DFT results

Task: estimate the EAM (force field) result for TiMoCoAl (Pmmm) (-1.5% biaxial strain in the (010) plane) (remark: doubtful: it relaxed to a cell whose proportions differ from the given one's by over 8%).
Answer: lowest optical phonon at the zone centre (negative if imaginary) 44.21 cm⁻¹

Task: estimate the PBE result for CuGe3Te4 (Cmmm) (at 6 GPa).
Answer: lattice constant a 8.009 Å, lattice constant b 11.38 Å, lattice constant c 4.029 Å, density 7.158 g/cm³, mean distance to the nearest neighbour 2.804 Å and shortest distance from Cu to its first shell of neighbours 2.764 Å

Task: estimate the r2SCAN result for HfSi5Ge6 (#8).
Answer: energy of formation 0.13 eV/atom

Q: What does PBE+D3(BJ) give for ordered MoS0.75Te1.25 (#6) (-1.5% isotropic strain within the (001) plane)?
A: The volume is 21.3 Å³/atom.

Task: estimate the r2SCAN result for Hf3Si3N8 (#5) (remark: doubtful).
Answer: hole mass (harmonic mean over directions) 3.543 m_e

Q: What does PBE+D3(BJ) give for ordered W0.5Mo0.5S2 (#187) (+1.2% uniaxial deformation along [11-20]) (remark: without LO-TO splitting)?
A: The top optical phonon is 465 cm-1.

Q: What does PBE give for Co5B2P (I4/mcm)?
A: The volume is 9.1 Å³/atom.

Task: estimate the PET-MAD-S 1.6 (machine-learned potential) result for B2S2Te (I41md).
Answer: volume 17.0 Å³/atom